DFT results

Si(110):H (1 H on each outermost Si), one impact of a neutral 25 eV Ar atom, incident along the normal, on a line that passes 1.30 Å from H 1.2 Å above the top and 1.31 Å from Si at the top, slab at 0 K / RPBE on r2SCAN geometries (remark: not checked against measurements; one trajectory, not a mean) / residual energy change ΔE (relaxed slab and departed species at rest minus unperturbed slab and free projectile): 3.64 eV